First-principles data

With PBEsol (partly with r2SCAN force constants) + T-matrix and Boltzmann transport, we obtain for La$_\text{In}$ in GaInO$_{4}$Zn [R3m] (modeled as ordered, uncharged defects at 1E20/cm³) (remark: the same calculation in r2SCAN missed its lab check; the real, disordered material conducts heat much less well) a κ$_{L}$ (⊥ c, 300 K) of 22.3 W/m·K and a phonon thermal conductivity parallel to the c-axis at T = 300 K of 16.7 W/m·K.

With r²SCAN, we obtain for polar orthorhombic ZrO$_{2}$ (space group 29) with a cation-site Ti fraction of 6.25% (-1% biaxially strained (001) film, disorder represented by a single Zr$_{30}$Ti$_{2}$O$_{64}$ SQS, concerted polarization flip, polar and spacer layers exchanging roles) (remark: the same calculation in r2SCAN+rVV10 missed its lab check; real films switch at far lower fields) an intrinsic coercive field from the maximum slope of the switching path, forward of 9.7 MV/cm and a backward-switching intrinsic E$_{c}$, from the steepest gradient of the energy–polarization path of 9.9 MV/cm.

Calculations on Au migration by the vacancy mechanism in Ta [Im-3m] (path: the lowest for long-range travel, on Ta's site, paired with a vacancy of Ta) with RPBE yield a barrier height for migration of 1.17 eV.

Calculations on the surface reaction cyclo[CCHCH(O)CHCHCH](ads) → cyclo[CCH(O)CHCCHCH](ads) + H(ads) on W(110) with RPBE//rev-vdW-DF2 (remark: not checked against measurements) yield a reaction energy with each species adsorbed separately of 0.23 eV.

With HSE06 on r2SCAN geometries, we obtain for the coherent (111) twin boundary in AlSb [F$\bar{4}$3m] (rotational twin, out-of-plane strain of −3%, with the work done against the resulting stress, held constant, included, one boundary per 34 Å) (remark: not checked against measurements) a computed energy gap E$_{g}$ of the pristine crystal (no fault) of 1.499 eV.

With r2SCAN+rVV10, we obtain for CF$_{3}$COOH on amorphous Si$_{2}$N$_{2}$O with 1.7 NH$_{2}$/nm², 3.4 OH/nm² and 3.4 NH/nm² (0.85 intact molecules per nm²) (remark: one small patch, and a learned potential made the glass; the surface is metastable, as it has a lower form; at best metastable, as a reacted form is lower in r2SCAN+rVV10) a H-bond distance (shortest), adsorbate O-H donor, H···O acceptor of 1.58 Å, a largest Δr(O–H) upon adsorption of 0.046 Å, a largest Δr(C–O) upon adsorption of -0.036 Å and a largest Δr(C–F) upon adsorption of 0.009 Å.

With r²SCAN, we obtain for an ordered alloy with Ga on 1 of 6 Al sites in AlN [P63mc] (wurtzite structure, neutral Al5GaN6 cell of symmetry P31m, in shear on (10-10) along [-12-10], other stresses relaxed) an interatomic distance of the most elongated Al-N neighbor pair at 0% applied shear strain of 1.894 Å, an interatomic distance of the most elongated Al-N neighbor pair at 1.4% applied shear strain of 1.897 Å, an interatomic distance of the most elongated Al-N neighbor pair at 3.5% applied shear strain of 1.901 Å, an interatomic distance of the most elongated Al-N neighbor pair at 7% applied shear strain of 1.909 Å, an interatomic distance of the most elongated Al-N neighbor pair at 10.5% applied shear strain of 1.917 Å and an interatomic distance of the most elongated Al-N neighbor pair at 14% applied shear strain of 1.925 Å.

With r2SCAN on PBEsol geometries, we obtain for Si randomly substituted for Ta in NTa$_{2}$ [P$\bar{3}$m1] (c = 12.1/100 per lattice site, or 18% relative to Ta sites only) (remark: the lattice partly rebuilt itself on relaxing; a cell changed shape, which a film might not allow) an approximate Ta share of the projected DOS at the Fermi level of 88 %, an approximate N share of the projected DOS at the Fermi level of 8 % and an approximate Si share of the projected DOS at the Fermi level of 4 %.

Calculations on CH$_{2}$CHCH$_{2}$ adsorbed on Ni/Si-terminated NiSi(111) (cell cross-section 1.16 nm^2) with optB88-vdW//rev-vdW-DF2 (remark: not checked against measurements) yield a mean formation energy per adsorbate at 0.9 per nm², against CH$_{4}$(g) and H$_{2}$(g) of 1.16 eV, a mean formation energy per adsorbate at 1.7 per nm², against CH$_{4}$(g) and H$_{2}$(g) of 1.20 eV, a mean formation energy per adsorbate at 2.6 per nm², against CH$_{4}$(g) and H$_{2}$(g) of 1.23 eV, a mean formation energy per adsorbate at 3.5 per nm², against CH$_{4}$(g) and H$_{2}$(g) of 1.78 eV and a mean formation energy per adsorbate at 5.2 per nm², against CH$_{4}$(g) and H$_{2}$(g) of 2.35 eV.

With r2SCAN + T-matrix and Boltzmann transport, we obtain for Ag$_\text{In}$ in zinc-blende InP [F$\bar{4}$3m] (-2 charge state, excluding phonon scattering by free carriers) (remark: this method missed its lab check on dopants that give free carriers; the defect's scattering is probably a little low; the change in the bonds probably reaches beyond the atoms calculated) a n$_{defect}$ for a 10% reduction in κ$_{L}$ at 300 K of 4.7e+18 per cm³ and a n$_{defect}$ for a 50% reduction in κ$_{L}$ at 300 K of 8.5e+19 per cm³.

Calculations on an isolated pair of neutral P and La atoms (lowest electronic state found, the interaction energy over the bare nuclei's repulsion) with scalar-relativistic r2SCAN (remark: not checked against measurements) yield a screening function at an interatomic distance of 0.25 Å of 0.178, a screening function at an interatomic distance of 0.3 Å of 0.142, a screening function at an interatomic distance of 0.35 Å of 0.112, a screening function at an interatomic distance of 0.4 Å of 0.0891, a screening function at an interatomic distance of 0.45 Å of 0.0726 and a screening function at an interatomic distance of 0.5 Å of 0.0603.

Calculations on CH$_{3}$C(CH)C(CH$_{2}$)CH$_{3}$ on the (10$\bar{1}$1) surface of ruthenium with r2SCAN+rVV10//rev-vdW-DF2 (remark: the same calculation in rev-vdW-DF2 missed its lab check) yield a ΔE$_{f}$ [CH$_{4}$(g)/H$_{2}$(g) reference] of 3.63 eV.

Calculations on Sb$_\text{Ga}$ in zinc-blende GaP with DD-RSH-CAM yield a closest antimony–phosphorus distance, charge state -1 of 2.55 Å and a Sb off-site displacement, q = -1 of 0.82 Å.

Calculations on interstitial Zn in amorphous Si$_{3}$N$_{4}$ (defect charge 0, energetically preferred site of each cell, arithmetic mean over cells) with DD-PBE0 on r2SCAN geometries (remark: not checked against measurements; a learned potential made the glass; the guest binds to a flaw of the glass in some cells) yield an E$_{sol}$ (ref. free Zn atom) of -0.45 eV.

With HSE06-D3(BJ)//r2SCAN+rVV10, we obtain for an inhibitor layer of 1,2-ethanedithiol (bound by ethanedithiol + OH* → C2H5S2* + H2O) on amorphous Al$_{2}$O$_{3}$ with 7.2 OH/nm² (simulation cell cross-section 1.11 nm²) (remark: r2SCAN+rVV10 missed its lab check on layers' densities and losses; one patch of a glass that a learned potential made; the full layer is unfavourable at 200 °C and 100 Pa; the slab has a lower form) a differential reaction energy per molecule between coverages of 1.8 and 2.7 nm⁻² of -0.04 eV and a differential reaction energy per molecule between coverages of 2.7 and 3.6 nm⁻² of 0.29 eV.

With r2SCAN+rVV10, we obtain for Pca2₁ Hf$_{0.5}$Zr$_{0.5}$O$_{2}$ with 6.25% Cd on cation sites, compensated by vacancies on 3.12% of O sites (fully relaxed at zero stress, one Hf$_{15}$Zr$_{15}$Cd$_{2}$O$_{62}$ special quasirandom structure, uniform switching path that exchanges the polar and spacer layers) a mean anion displacement relative to the cations of 0.536 Å and a mean effective charge of an anion over its switching displacement of -1.97 e.